Calculated properties

- gaseous PCl5, name: phosphorus pentachloride: r2SCAN-D4//ωB97X-D3(BJ) (remark: not checked against measurements) AIE (cation is a loosely bound fragment complex) 9.16 eV, vertical electron affinity 1.66 eV, electron affinity E(optimized neutral) − E(optimized anion) 3.05 eV, negative-ion vertical detachment energy 3.87 eV